Calculated properties

PBEsol ΔSCF on r²SCAN+rVV10 geometries run on β-Si3N4(0001) with 6.0 NH2 and 6.0 NH per nm², Hf atom (in F5H5HfN3W; bonded to 3 N and F, and to 3 N of the surface) of the adsorbed product of the step Hf-N-H* + WF6 → Hf-N-WF5* + HF (earlier: HfCl4 binds at N-H and loses Cl as HCl, then NH3 replaces the grafted group's Cl with NH2, releasing HCl (three times)), coverage 0.67 per nm² (remark: not checked against measurements; the product may have lower forms; less sure for a transition metal in a compound) finished: core-level Hf 4f7/2 binding-energy shift (relative to Hf bonded to 4 Cl in gaseous HfCl4) = -4.40 eV
HSE06 ΔSCF on r²SCAN+rVV10 geometries run on hydroxylated α-cristobalite SiO2(101) (single silanols, 4.9 OH/nm²), Hf atom (in C8H23HfN4; bonded to 4 N, and to 2 O of the surface) of the adsorbed product of the step O-Hf(NEtMe)3* + Me2NNH2 → O-Hf(NEtMe)2(NHNMe2)* + HNEtMe (earlier: Hf(NEtMe)4 binds at O-H and loses NEtMe as HNEtMe), areal coverage of 0.61 per square nanometer (remark: not checked against measurements; the product may have lower forms; less sure for a transition metal in a compound) finished: core-level Hf 4f7/2 binding-energy shift (relative to Hf bonded to 4 N in gaseous Hf(NEtMe)4) = 0.67 eV
PBEsol ΔSCF on r²SCAN+rVV10 geometries run on bare monoclinic HfO2(-111), surface Hf atom (bonded to 6 O, and to 2 C of the adsorbate; 1.1 Å below the adsorbate-free surface's top heavy atom) beside intact adsorbed C2H4, coverage 0.76 per nm² (remark: its lab check passed, but had no case like this; less sure for a transition metal in a compound) finished: core-level Hf 4f7/2 binding-energy shift (relative to the substrate's own line) = 0.30 eV
PBEsol ΔSCF on r²SCAN+rVV10 geometries run on bare (0001) surface of α-Al2O3, Hf atom (in C9H24HfN3; bonded to 3 N, and to 3 O of the surface) of the adsorbed product of the step Hf(NEtMe)4 → Hf(NEtMe)3* + NEtMe*, areal coverage of 0.73 per square nanometer (remark: not checked against measurements; the product may have lower forms; less sure, as electrons probably drifted into a level that the hole pulls down; less sure for a transition metal in a compound) finished: core-level Hf 4f7/2 binding-energy shift (relative to Hf bonded to 4 N in gaseous Hf(NEtMe)4) = 1.47 eV
PBEsol ΔSCF on r²SCAN+rVV10 geometries run on bare NiAl (110) substrate, Hf atom (bonded to 3 N and 5 C) of intact adsorbed HfCp(NMe2)3, areal coverage of 1.08 per square nanometer (remark: not checked against measurements; the hole is probably overscreened in this small cell; a charge-transfer final state, so the main line may lie higher; less sure for a transition metal in a compound) finished: core-level Hf 4f7/2 binding-energy shift (relative to Hf bonded to 3 N and 5 C in gaseous HfCp(NMe2)3, after adding the adsorbate-free surface's work function) = 0.67 eV
PBEsol ΔSCF on r²SCAN+rVV10 geometries run on Si(100)-(2×1), with one H on each dimer atom, Hf atom (bonded to 4 Cl and H) of intact adsorbed HfCl4, coverage 0.85 per nm² (remark: not checked against measurements; less sure, as electrons probably drifted into a level that the hole pulls down; less sure for a transition metal in a compound) finished: core-level Hf 4f7/2 binding-energy shift (relative to Hf bonded to 4 Cl in gaseous HfCl4) = -1.85 eV
PBEsol ΔSCF on r²SCAN+rVV10 geometries run on bare GaAs (110) substrate, Hf atom (in C6H18HfN3; bonded to 3 N, and to 2 As of the surface) of the adsorbed product of the step Hf(NMe2)4 → Hf(NMe2)3* + NMe2*, areal coverage of 0.74 per square nanometer (remark: not checked against measurements; the product may have lower forms; less sure, as electrons probably drifted into a level that the hole pulls down; less sure for a transition metal in a compound) finished: core-level Hf 4f7/2 binding-energy shift (relative to Hf bonded to 4 N in gaseous Hf(NMe2)4) = 0.59 eV
HSE06 ΔSCF on r²SCAN+rVV10 geometries run on pristine monoclinic ZrO2(-111), Hf atom (in C6H18HfN3; bonded to 3 N, and to 3 O of the surface) of the adsorbed product of the step Hf(NMe2)4 → Hf(NMe2)3* + NMe2*, areal coverage of 0.75 per square nanometer (remark: not checked against measurements; the product may have lower forms; less sure for a transition metal in a compound) finished: core-level Hf 4f7/2 binding-energy shift (relative to Hf bonded to 4 N in gaseous Hf(NMe2)4) = 0.71 eV
r²SCAN ΔSCF on r²SCAN+rVV10 geometries run on (2×2)-O/Ru(0001) (0.25 ML, hcp hollow), Hf atom (bonded to H and 12 C) of intact adsorbed HfCp2Me2, areal coverage of 0.99 per square nanometer (remark: not checked against measurements; at best metastable, as a reacted form is lower; less sure for a transition metal in a compound) finished: core-level Hf 4f7/2 binding-energy shift (relative to Hf bonded to 12 C in gaseous HfCp2Me2, after adding the adsorbate-free surface's work function) = 0.21 eV, initial-state part of the Hf 4f7/2 shift (relative to Hf bonded to 12 C in gaseous HfCp2Me2, after adding the adsorbate-free surface's work function) = 2.21 eV, final-state (screening) part of the Hf 4f7/2 shift (relative to Hf bonded to 12 C in gaseous HfCp2Me2, after adding the adsorbate-free surface's work function) = -2.00 eV
PBEsol ΔSCF on r²SCAN+rVV10 geometries run on Mo(110), with half a layer of O in threefold hollows (2×1), Hf atom (in C11H13Hf; bonded to 11 C, and to 2 O of the surface) of reacted HfCp2Me2 (split into C11H13Hf (on O) and CH3 (on Mo)), coverage 0.89 per nm² (remark: not checked against measurements; other products may be lower; less sure for a transition metal in a compound) finished: core-level Hf 4f7/2 binding-energy shift (relative to Hf bonded to 12 C in gaseous HfCp2Me2, after adding the adsorbate-free surface's work function) = 0.20 eV
PBEsol ΔSCF on r²SCAN+rVV10 geometries run on (0001) face of hexagonal-phase La2O3 after hydroxylation, with OH at an areal density of 10.0 nm⁻², Hf atom (in Cl3Hf; bonded to 3 Cl, and to 3 O of the surface) of the adsorbed product of the step O-H* + HfCl4 → O-HfCl3* + HCl, areal coverage of 0.83 per square nanometer (remark: not checked against measurements; one of several forms of this termination; the surface is metastable, as it has a lower form; the product may have lower forms; a little less sure, as it converged slowly; less sure for a transition metal in a compound) finished: core-level Hf 4f7/2 binding-energy shift (relative to Hf bonded to 4 Cl in gaseous HfCl4) = -4.03 eV
PBEsol ΔSCF on r²SCAN+rVV10 geometries run on θ-TaN(0001), with a full layer of NH in the places of the next N, Hf atom (in Cl3Hf; bonded to 3 Cl, and to 3 N of the surface) of the adsorbed product of the step N-H* + HfCl4 → N-HfCl3* + HCl, areal coverage of 1.12 per square nanometer (remark: not checked against measurements; an idealized termination; the slab is probably too thin, so it may be 0.4 eV off; the product may have lower forms; less sure for a transition metal in a compound) finished: core-level Hf 4f7/2 binding-energy shift (relative to Hf bonded to 4 Cl in gaseous HfCl4, after adding the adsorbate-free surface's work function) = -5.67 eV